DFT results

When an oxygen–zirconium divacancy in monoclinic ZrO2 in P2_1/c (q = -3, S = 1/2, 3-fold coordinated O site with a mean Zr–O distance of 2.09 Å, approximate C1 symmetry) is calculated with r2SCAN on HSE06 geometries, the combined contribution of all oxygen atoms to the net spin magnetisation is 0.28 electrons and the combined contribution of all zirconium atoms to the net spin magnetisation is 0.72 electrons.
We ran a mean-field microkinetic model on optB88-vdW//rev-vdW-DF2 (worse than guessing on published processes) on thermal atomic layer deposition of ruthenium on Ru(0001) from Ru(C6H6)(1,3-cyclohexadiene) followed by HI and then H2 (doses: 10 Pa for 2 s then 100 Pa for 10 s then 100 Pa for 10 s, with 5 s purges, chd: 1,3-cyclohexadiene) (remark: this model missed its lab check; the model has no sink for the precursor's carbon, so any that stays limits growth; no growth of Ru, with solid C favoured; that may be false, as this functional puts deposition too far uphill; not yet steady) and found that its net Ru atom uptake per ALD cycle at 100 °C is 0.075 atoms/nm².